rhombohedral Ir₂CoAl₄ [R3̄m, No. 166] was studied in BEEF-vdW, where its electronic DOS in a window of about ±0.2 eV centered on the Fermi energy equals 0.559 states/eV per atom.

The (100) face of tetragonal YScSb [P4/nmm, No. 129] (4.3 Å thick film) was studied in HSE03, where its work function φ equals 3.40 eV.

The (0001) face of rhombohedral Pd₃AuSn₂Sb₆ [R3̄, No. 148] (7.5 Å thick film) was studied in HSE06 (remark: doubtful: it includes the strain energy of another functional's geometry), where its surface energy σ equals 0.90 J/m^2.

A substitutional N impurity at the O site (site 2 of 3) in trigonal Pb₃Hf₂SnO₉ [P3m1, No. 156] (1 of 18 replaced) was studied in BLYP (remark: doubtful: it includes the strain energy of another functional's geometry), where its substitution energy E_sub equals 5.33 eV.

Within SevenNet-l3i5 (machine-learned potential), hexagonal MoPt₃Ni₃ [P6₃/m, No. 176] is found to have an E_f of -0.09 eV/atom.

A neutral Cd vacancy (site 1 of 5) in Cd5ZnS3Se3 [P3m1] (36-atom cell) was studied in PBE0 (remark: doubtful: a hybrid seldom loses a moment, so this one has probably kept a false state from its start), where its computed maximum bandgap in the neighbourhood of the Fermi energy equals 1.547 eV, its computed E_gap (HOMO-LUMO) equals 0.000 eV, its cell spin magnetic moment equals 0.000 μ_B and its largest local spin magnetic moment μ_spin equals 0.082 μ_B.

Within SCAN+rVV10, a substitutional Mn impurity at the Ru site in half-Heusler VRuSb (1 of 8 replaced) (remark: doubtful) is found to have a substitution energy E_sub of 1.07 eV.

tetragonal Hf₃Ti₃C₂N₄ [P4mm, No. 99] was studied in PBEsol, where its electronic DOS in a window of about ±0.4 eV centered on the Fermi energy equals 0.296 states/eV per atom.